DFT results

At the r2SCAN meta-GGA level, SrGdRh4 intermetallic in #216 shows a minimum site-exchange energy of two unlike atoms of -0.21 eV.
According to r2SCAN meta-GGA, Cu2BeGeTe4 in #82 has a minimum site-exchange energy of two unlike atoms of 0.32 eV.
At the r2SCAN meta-GGA level, Ti6Ni16Si7 G-phase shows a minimum site-exchange energy of two unlike atoms of 1.79 eV.
According to r2SCAN+rVV10, AgHg2BSe4 in #82 has a minimum site-exchange energy of two unlike atoms of 0.01 eV.
According to r2SCAN meta-GGA, Hf3Ge2 (hafnium germanide) in #127 has a minimum site-exchange energy of two unlike atoms of 4.79 eV.
At the r2SCAN+rVV10 level, Ge4TeSe3 in #156 (elements: metals) shows a minimum site-exchange energy of two unlike atoms of 1.72 eV.
At the r2SCAN meta-GGA level, Y6CoBi2 intermetallic in #189 shows a minimum site-exchange energy of two unlike atoms of 1.40 eV.
At the r2SCAN+rVV10 level, SrCu2As2 (strontium copper arsenide) in #139 shows a minimum site-exchange energy of two unlike atoms of 1.72 eV.